First-principles data

crystal, functional, remark, hole barrier [eV]
TiN(100)/Bi₂Se₃O₁₀(111̄), r2SCAN+rVV10 with HSE06 band edges, this method failed a lab check: a barrier's change between two metals on one substrate, 4.16